Computed values

rhombohedral MgLiSeH (R-3m, no. 166)
functional: PET-OMat-S (machine-learned potential)
remark: without LO-TO splitting
highest zone-center phonon frequency: 1361 cm-1

trigonal Fe3Ti3CN5 (P3m1, no. 156)
functional: PET-OMat-S (machine-learned potential)
remark: without LO-TO splitting
highest zone-center phonon frequency: 711 cm-1

Ti3Nb3Pt2 (Pmm2)
functional: PET-OMat-S (machine-learned potential)
remark: without LO-TO splitting
highest zone-center phonon frequency: 318 cm-1

tetragonal BiAu3Se4 (I-42m, no. 121)
functional: PET-OMat-S (machine-learned potential)
remark: without LO-TO splitting
highest zone-center phonon frequency: 162 cm-1

tetragonal SnBaCl4 (P4/mmm, no. 123)
functional: GAM
remark: without LO-TO splitting
highest zone-center phonon frequency: 193 cm-1

cubic Ni6Sc2B (Fm-3m, no. 225)
functional: hybrid DFT (HSE06)
remark: without LO-TO splitting
highest zone-center phonon frequency: 602 cm-1

Ba6Bi3Se2 (I4/mmm)
functional: MACE-MPA-0 (machine-learned potential)
remark: without LO-TO splitting
highest zone-center phonon frequency: 169 cm-1

trigonal SnHfZrTe6 (P3m1, no. 156)
functional: rev-vdW-DF2
remark: without LO-TO splitting
highest zone-center phonon frequency: 209 cm-1

Pd2CuSn (P4/mmm), at 6 GPa
functional: vdW-DF3-opt1
remark: without LO-TO splitting
highest zone-center phonon frequency: 223 cm-1

tetragonal SnNi2Co (P4/mmm, no. 123)
functional: PET-OMat-S (machine-learned potential)
remark: without LO-TO splitting
highest zone-center phonon frequency: 258 cm-1

orthorhombic B3AlP3As (Pmm2, no. 25)
functional: PET-MAD-S 1.6 (machine-learned potential)
remark: without LO-TO splitting
highest zone-center phonon frequency: 766 cm-1

C2H6Zn (P21/c), at 8 GPa
functional: DFT (LDA)
remark: without LO-TO splitting
highest zone-center phonon frequency: 3075 cm-1